Computed values

triclinic CaNi$_{2}$(P$_{2}$O$_{7}$)$_{2}$ (P1)
functional: r²SCAN+U
electron effective mass: 32.00 m0

FeGaF5 (Immm)
functional: r²SCAN+U
electron effective mass: 0.51 m0

monoclinic rubidium gallium chloride (RbGaCl$_{3}$) (P2$_{1}$/c)
functional: r²SCAN+rVV10
electron effective mass: 4.40 m0

monoclinic calcium bismuth phosphide (Ca$_{6}$Bi$_{3}$P) (P2$_{1}$/c)
functional: r²SCAN+rVV10
electron effective mass: 0.19 m0

BiRhCl6 (C2)
functional: r²SCAN+rVV10
electron effective mass: 1.90 m0

trigonal barium platinum tungsten oxide (BaPtWO$_{6}$) (P312)
functional: r2SCAN meta-GGA
electron effective mass: 3.20 m0

Pm(BH4)3 (Fm-3c)
functional: r2SCAN meta-GGA
electron effective mass: 0.74 m0

Cs5AgBi2 (R-3m)
functional: r²SCAN+rVV10
electron effective mass: 0.20 m0